{"compound": "Cl-transfer step from adsorbed MoCl₂ to the Mo(111) surface, MoCl₂* → MoCl* + Cl*", "method": "optB88-vdW//rev-vdW-DF2", "remark": "this method puts whole depositions too far uphill", "ΔE of reaction with adsorbates at infinite separation [eV]": -0.03}
{"compound": "the reaction SiSiSi* → Si2* + Si* on Ru(10-15)", "method": "RPBE//rev-vdW-DF2", "remark": "not checked against measurements; an adsorbate's atoms are at most weakly bonded to each other", "ΔE of reaction with adsorbates at infinite separation [eV]": -0.18}